DFT results

(110)-oriented ZnF₂ surface, ligand transfer F* + AlCl(CH3)2 → Cl* + AlF(CH3)2, which hands Cl to a top Zn atom (originally bonded to 5 F), 1.65 nm² supercell by RPBE//r2SCAN+rVV10 (remark: r2SCAN+rVV10 missed its lab check on barriers; a higher saddle may lie on the way; a lower path may exist; the product has a lower form) -> overall activation energy with desorption included, taken as the largest climb from any state to a later one 0.52 eV
wurtzite BeO [P63mc], interstitial C, in the lowest form on its migration path by HSE06 (remark: a rival form or path lies close; not checked against measurements) -> lowest principal elastic dipole moment at charge -2 and EF = Ev (positive sign: defect expands the lattice) 17.7 eV, elastic dipole P_mid (intermediate eigenvalue, positive for outward expansion of the crystal), charge -2, EF = VBM 27.6 eV, largest elastic dipole eigenvalue at charge -2, Fermi energy at the valence-band maximum (positive if the lattice expands) 39.4 eV
ZnInGaO₄ [R3m], In-site Re by HSE06 (remark: a further charge may be stable) -> maximum stable charge state 4 e, lowest stable charge state 0.00 e
amorphous WO3 with 4.1 OH per nm² (a model of tungsten's native oxide), reaction O-[C3H9Si]* + Ru(EtCp)2 → O-Ru(EtCp)* + [C3H9Si]EtCp (Ru(EtCp)2 = bis(ethylcyclopentadienyl)ruthenium) at a full inhibitor layer of (dimethylamino)trimethylsilane (bound by SiMe3(NMe2) + H* → SiC3H9* + C2H7N; 2.7 per nm²), 1.46 nm² cell, gas at 10 Pa by transition-state theory on r2SCAN+rVV10 (remark: not checked against measurements; from a constrained structure, not a true saddle; one patch of a glass that a learned potential made; with estimated vibrations) -> lg(A/s⁻¹) for the forward reaction of the adsorbed reactant, T = 250 °C 13.2, decadic logarithm of the rate coefficient in s⁻¹ for reaction out of the adsorbed state at 250 °C -35.5
a-Al₂O₃ slab with 7.2 surface OH per nm², tricarbonyl(trimethylenemethane)ruthenium adsorbed on a full inhibitor layer of aniline (bound by aniline + OH* → C6H6N* + H2O; 4.5 per nm²), lateral cell area 1.11 nm², under 10 Pa of gas by transition-state theory on r2SCAN+rVV10 (remark: not checked against measurements; one patch of a glass that a learned potential made; the slab has a lower form; with estimated vibrations) -> log10 of the equilibrium fractional coverage by the intact molecule at 250 °C, ignoring reactions -9.9
the gas-phase reaction MoBr5 + SiH4 → MoHBr4 + SiH3Br by CCSD(T)//PBE0-D3(BJ) (remark: not checked against measurements) -> apparent enthalpy barrier of the single step at 298 K, relative to infinitely separated reactants 49.7 kJ/mol
molecularly adsorbed cyclohexa-1,3-diene on molybdenum (321), chd: 1,3-cyclohexadiene by rev-vdW-DF2 -> ΔE_ZPE,ads -0.02 eV, net Bader charge of the adsorbate -0.76 e, adsorption-induced work function change at a coverage of one adsorbate per 1.11 nm² -0.50 eV, highest adsorbate normal-mode frequency (harmonic approximation) 3069 cm-1
the reaction Al(N(CH3)2)* → Al* + N(CH3)2* on Al/Ni-terminated NiAl(110) precovered with 6.4 O per nm², 0.94 nm² cell by harmonic transition-state theory on optB88-vdW//rev-vdW-DF2 (remark: the same calculation in rev-vdW-DF2 missed its lab check on clean surfaces' barriers; the surface itself rearranges; the search may have missed a lower arrangement of the layer) -> base-10 logarithm of the forward reaction rate constant in s⁻¹ at 200 °C -2.4, base-10 logarithm of the forward reaction rate constant in s⁻¹ at 300 °C 0.1, base-10 logarithm of the forward reaction rate constant in s⁻¹ at 400 °C 1.9, log10 kb (s⁻¹ per site, unit coverages) at 300 °C 7.3
non-crystalline In–Ga–Zn oxide with [In]:[Ga]:[Zn] = 1:1:4, O atom (bonded to 1 In, 1 Ga and 2 Zn; 3.74 Å from the defect) at interstitial H (charge -1; as a hydroxyl; nearest metals Ga at 2.5 Å, In at 2.5 Å, In at 2.6 Å, In at 2.7 Å and Zn at 2.8 Å) by HSE06 on r2SCAN geometries (remark: such values missed their lab check; a learned potential made the glass; it may ionize in a larger cell; metals trap two of the electrons, and in HSE06 such forms are almost never as stable as charge +1; includes a lasting rearrangement of the glass; the sign means little, as η is near 1) -> ¹⁷O quadrupole coupling constant (C_Q) 3.04 MHz
gas-phase dissociation SnH3(iPr)⁺ (in loosely held pieces) → SnH3 + iPr⁺ by ωB97M-V//ωB97X-D3(BJ) (remark: not checked against measurements) -> 0 K dissociation energy 1.45 eV
vapor-phase elimination of atomic Cl from OsOCl to give OsO by ωB97M-V//ωB97X-D3(BJ) (remark: not checked against measurements; a ground state's spin is unsure; spin-contaminated; lacks the spin-orbit correction) -> bond dissociation energy D_0 4.49 eV
capacitor at V = 0 (film: wurtzite Zn₀.₆₇Mg₀.₃₃O (0001), both electrodes: TaN (111) with Ta termination), 8 cation planes thick, ordered alloy with zigzag chains of the rarer cation, rock-salt TaN strained to fit the film, single domain, planes counted from the interface that the polarization points away from by r2SCAN+rVV10 (remark: not checked against measurements; an interface reacted) -> electronic density of states D(EF) in cation layer 1 0.069 per eV per cation, electronic density of states D(EF) in cation layer 2 0.0048 per eV per cation, electronic density of states D(EF) in cation layer 3 0.00065 per eV per cation, electronic density of states D(EF) in cation layer 4 0.00017 per eV per cation, electronic density of states D(EF) in cation layer 5 0.00033 per eV per cation, electronic density of states D(EF) in cation layer 6 0.0026 per eV per cation
non-crystalline In–Ga–Zn oxide with [In]:[Ga]:[Zn] = 1:1:2, Zn atom (bonded to 5 O; 3.35 Å from the defect) at an O vacancy holding one H (charge +1; as H on metal; the missing O was bonded to 2 Ga and 1 Zn; nearest metals Ga at 1.8 Å, Ga at 2.1 Å, Ga at 3.2 Å, Zn at 3.4 Å and Zn at 3.4 Å) by r2SCAN (remark: not checked against measurements; a learned potential made the glass; includes a lasting rearrangement of the glass; without the cell's charged background, about 0.2 eV higher per unit of positive charge; with the core hole its sign may differ) -> initial-state zinc 1s core-electron binding energy minus its mean value in the film without defects -0.17 eV, initial-state Zn 1s core-level binding energy shift relative to the same atom in the defect-free structure 0.06 eV
isolated slab with 6 metal-atom layers built from bulk ferroelectric Pca21 HfO₂ in the (001) orientation, c-axis polarization, 1×2 cell (52 Å²) containing 1 O vacancy and 2 Nd in place of Hf, the dopants in the outermost cation plane on the P− side, with 2 OH⁻ adsorbed on P+ and 2 H⁺ on P− by r2SCAN+rVV10 (remark: this method missed its lab check; the doped film is only metastable with the dopants in the middle) -> segregation energy from the film's middle (negative if favorable) -0.713 eV per Nd
gas-phase reaction NbF4 → NbF3 + F by a collision-limit estimate on r2SCAN-D4//PBE0-D3(BJ) (remark: not checked against measurements; a ground state's spin is unsure) -> upper-limit estimate of log10(k∞ / s⁻¹) at T = 200 °C -44.9, upper-limit estimate of log10(k∞ / s⁻¹) at T = 300 °C -34.1, upper-limit estimate of log10(k∞ / s⁻¹) at T = 400 °C -26.5
electron-attachment-induced CO loss from gas-phase RuH(CO) giving RuH⁻ by PBE0-D3(BJ)//ωB97X-D3(BJ) (remark: not checked against measurements) -> 0 K thermochemical threshold energy 1.66 eV
non-crystalline In–Ga–Zn oxide with [In]:[Ga]:[Zn] = 2:1:3, O atom (bonded to 2 In and 2 Zn at 1.98 to 2.21 Å), quenched, defect-free, sample ID 1 by r2SCAN (remark: such values missed their lab check; a learned potential made the glass) -> ¹⁷O quadrupole coupling constant (C_Q) 2.18 MHz, electric-field-gradient (EFG) asymmetry η 0.52
CoSi₂, (331) facet, fluorite structure, unreconstructed, vicinal to (111), terraces terminated by a complete Si-Co-Si trilayer, third most stable edge termination in PBEsol at mid-range chemical potentials, lowest-coordinated atom 4-fold Co, Si deficit of 1 per period relative to bulk plus terraces by r2SCAN+rVV10 on rescaled PBEsol geometries (remark: not checked against measurements; run without spin, though a magnetic state lies lower) -> surface energy (chemical potentials midway between the pure elements' limits) 2.7 J/m2
Sc2RuIn [P4/mmm], (101) top surface, current along [010], single crystal with fully diffuse surfaces by r2SCAN + a Boltzmann size-effect model (remark: not checked against measurements; its bulk resistivity comes from a calculation that missed its lab check) -> electrical resistivity as a 5 nm thin film at 295 K 28.3 micro-ohm cm, electrical resistivity as a 10 nm thin film at 295 K 23.6 micro-ohm cm, electrical resistivity as a 20 nm thin film at 295 K 20.8 micro-ohm cm
diamond cubic Si [Fd3̄m], As–C defect pair (As_Si–Cᵢ), charge -1, Cs symmetry, atom: the defect's C, with 2 Si and 1 As as neighbours by r2SCAN -> maximum eigenvalue of the atom's 3×3 on-site Hessian block (all other atoms frozen) 35.0 eV/Å², on-site force constant along the intermediate principal axis (all other atoms fixed) 21.6 eV/Å², minimum principal value of the onsite force-constant tensor Φii (all other atoms clamped) 2.19 eV/Å²
gas-phase reaction Li(OEt) → LiH + MeCHO by ωB97M-V//PBE0-D3(BJ) (remark: not checked against measurements) -> ΔH(298 K) of reaction 200.8 kJ/mol, Gibbs free energy of reaction at 298 K and 1 bar 159 kJ/mol, Gibbs free energy of reaction at 500 K and 1 bar 130 kJ/mol, Gibbs free energy of reaction at 700 K and 1 bar 101 kJ/mol
surface-fluorinated β-Ga₂O₃(010), 11.6 F nm⁻², ligand transfer F* + GeCl4 → Cl* + GeFCl3, which hands Cl to a top Ga atom (originally bonded to 3 F and 2 O), 1.37 nm² supercell by rev-vdW-DF2//r2SCAN+rVV10 (remark: not checked against measurements; the ligand ends on another atom; the surface is metastable, as it has a lower form) -> reaction energy ΔE = E(separated products) − E(separated reactants) -0.21 eV, E_des of the gaseous product 0.14 eV
clean Si₀.₇₅Ge₀.₂₅(001)-(2×1), coherently strained to the Si lattice constant (−1.0%), reaction AsH3(g) → AsH2* + H* (dissociative adsorption) at the two atoms of one dimer (bare Ge and bare Ge), 2.36 nm² supercell by r2SCAN+rVV10 (remark: one random arrangement of the alloy) -> d(As–Ge) at the TS (bond formed) 2.47 angstrom, d(H–Ge) at the TS (bond formed) 2.01 angstrom, TS bond length of the As–H bond that is cleaved 1.70 angstrom, lower bound on ν‡ (imaginary mode, absolute value) 861 cm-1
the gas-phase dissociative electron attachment e⁻ + YOF → YO + F⁻ by CCSD(T)//ωB97X-D3(BJ) (remark: not checked against measurements) -> 0 K thermochemical threshold energy 2.53 eV